First-principles data

At the HSE06 level, interstitial C near the interface of SiO2 on 4H-SiC(1-100) (1.0 Å into the amorphous SiO2 from interface 1, bonded to 1 C + 1 O at charge +2, bonded to 1 O at charge -2) (remark: one site in one model; includes a wider rearrangement of the stack; its rebonding leaves an atom further out short of a bond; this method missed its lab check) shows a U_eff (q = +1) of 1.69 eV, a U_eff (q = 0) of 1.27 eV and a U_eff (q = -1) of 0.69 eV.